| crystal | space group | system | theory | remark | change in molybdenum 3d binding energy from its perfect-crystal value [eV] | initial-state contribution to the Mo 3d core-level shift relative to the perfect crystal [eV] | core-hole screening component of the molybdenum 3d XPS chemical shift vs. the defect-free crystal [eV] |
|---|---|---|---|---|---|---|---|
| 2H-MoS2 | P6_3/mmc | C substituting for S, 2H polytype, at the measured lattice, charge -2, atom: Mo with 1 C at 2.02 Å and 5 S at 2.42 Å, 2.0 Å from the defect | r2SCAN ΔSCF | such values missed their lab check, which had only other elements | -1.06 | -1.10 | 0.04 |